Task: estimate the SevenNet-0 (machine-learned potential) result for ScRe₆Sn₆ in P6/mmm, No. 191 (remark: without LO-TO splitting).
Answer: ω_max(Γ) 227 cm^-1

Q: What does PET-OMat-S (machine-learned potential) give for RuFe₃Si₄ in R3, No. 146 (biaxially strained by -1% in the (0001) plane) (remark: without LO-TO splitting)?
A: The ω_max(Γ) is 459 cm^-1.

Q: What does SevenNet-0 (machine-learned potential) give for SmLa in R3̄m, No. 166 (remark: without LO-TO splitting)?
A: The ω_max(Γ) is 68 cm^-1.

Task: estimate the MEAM (force field) result for Ni3Al4 in C2/m (remark: doubtful: it relaxed to a cell whose proportions differ from the given one's by over 8%; without LO-TO splitting).
Answer: ω_max(Γ) 399 cm^-1